Simulation summary

Ti2MnCo (space group P4/mmm), (110) surface, 4.2 Å film by MACE-MPA-0 (machine-learned potential) → surface energy 2.05 J/m2
MgCuSn (space group F-43m), (110) surface, 6.5 Å film by PBEsol → mean distance to the nearest neighbour 2.623 Å, distance between the film's outermost nuclei 4.479 Å, shortest distance between two atoms 2.584 Å
(001)-oriented orthorhombic WMo₂ surface (space group Fmmm, orthorhombic), 6.7 Å thick layer by PBEsol → work function 4.77 eV
rhombohedral CoAl (space group R-3m, rhombohedral), Fe_Co defect, sublattice concentration 1/16 by PBEsol → density of states within about 0.4 eV of the Fermi level 0.923 states/eV per atom, spin polarisation near the Fermi level -29.40 %, net spin moment of the cell 11.06 μB, largest spin moment on one atom 2.009 μB